Computed values

Crystal & Case & Theory & Total magnetic moment per cell [Bohr magnetons] & Largest local spin magnetic moment μ$_{spin}$ [Bohr magnetons] \\
\hline
cubic Na$_{3}$Bi & Ge$_\text{Bi}$ center, 1 in 8 & DFT (PBEsol) & 1.074 & 0.217 \\